{"formula": "Pb2Zn3CdO6", "sg": "C2", "xc": "DFT-HSE06", "energy of formation [eV/atom]": -1.10}